At the r2SCAN+D3 level, elemental selenium (#152) shows an E_form of 0.20 eV atom⁻¹. When Se (amorphous) is measured, the formation enthalpy is 5 kJ/mol (relative to trigonal Se).

At the r2SCAN+rVV10 level, RaCa2Bi2 (#62) shows an E_form of -1.02 eV atom⁻¹.

At the PBE level, rock-salt hafnium monoboride shows an E_form of -0.42 eV atom⁻¹. In the lab, HfB (phase not stated) shows a formation enthalpy of -47 kcal/mol, or -1.02 eV/atom (298 K).

According to HSE06, Na3AuF4 (#164) has an E_form of -2.30 eV atom⁻¹.

According to r²SCAN, AgBS3 (Pna21) has an E_form of -0.31 eV atom⁻¹.

At the r2SCAN+U level, alpha-tin(II) oxide shows an E_form of -1.44 eV atom⁻¹. Experimentally, SnO (P4/nmm) has a formation enthalpy of -67.7 kcal/mol, or -1.47 eV/atom (291 K).

According to PBE, HfZn2Ga2 (Cmmm) has an E_form of -0.29 eV atom⁻¹.

At the r²SCAN level, Gd2Be2O5 (#15) shows an E_form of -3.34 eV atom⁻¹.

According to r2SCAN+D4, TiI2F2 (#139) has an E_form of -2.25 eV atom⁻¹.

According to HSE06, TlNbWO6 (#46) has an E_form of -2.20 eV atom⁻¹.

According to PBE, Sc2Pt (#70) has an E_form of -0.88 eV atom⁻¹.

According to r²SCAN, KPt2Si2 (I4/mmm) has an E_form of -0.51 eV atom⁻¹.

At the r2SCAN+U level, MnCr2O2F4 (P42/mnm) shows an E_form of -2.67 eV atom⁻¹.

According to PBE, LiMn2F5 (#2) has an E_form of -2.45 eV atom⁻¹.

At the PBE level, Rb2VF6 (#139) shows an E_form of -2.94 eV atom⁻¹.

According to r2SCAN+rVV10, orthorhombic antiperovskite Ba3SiO has an E_form of -1.45 eV atom⁻¹.

According to PBE, Ba3Ti3O10 (#123) has an E_form of -2.79 eV atom⁻¹.

According to r²SCAN, La3In (#194) has an E_form of -0.39 eV atom⁻¹.

According to r²SCAN, CuNi2TeO6 (P1) has an E_form of -1.04 eV atom⁻¹.

At the HSE06 level, 2H-copper indium oxide (#194) shows an E_form of -1.22 eV atom⁻¹.

According to r2SCAN+rVV10, Cs2InGaBr6 (#225) has an E_form of -1.39 eV atom⁻¹.

At the r2SCAN+U level, Ca2CrSbO6 (#146) shows an E_form of -2.61 eV atom⁻¹.

According to PBE, Hf3W2Si3 (#193) has an E_form of -0.60 eV atom⁻¹.

According to PBE, LaCeAsTe (#11) has an E_form of -1.53 eV atom⁻¹.

According to HSE06, LuBiGeWO8 (#82) has an E_form of -2.17 eV atom⁻¹.

At the r²SCAN level, Ag3B5O9 (#19) shows an E_form of -1.96 eV atom⁻¹.

At the r2SCAN+rVV10 level, SnBiAsTe (#160) shows an E_form of -0.16 eV atom⁻¹.

According to r2SCAN+U, BaNi2F6 (P4/mmm) has an E_form of -2.92 eV atom⁻¹.

According to r2SCAN+U, Rb3Co4O8 (#81) has an E_form of -1.29 eV atom⁻¹.

According to r²SCAN, CsCl-type caesium auride has an E_form of -0.36 eV atom⁻¹.

According to r²SCAN, LaAuGe (P-6m2) (no spin) has an E_form of -0.95 eV atom⁻¹.

At the r2SCAN+D4 level, P4TeS4 (P1) shows an E_form of -0.09 eV atom⁻¹.